Calculated properties

Calculations on Cd1 Se2 Sn1 (space group P4/mmm, no. 123) with RPA@r²SCAN yield a formation enthalpy of -0.50 eV/atom.
Calculations on C1 Ge7 (space group Cm, no. 8) with PBEsol yield a formation enthalpy of 0.33 eV/atom.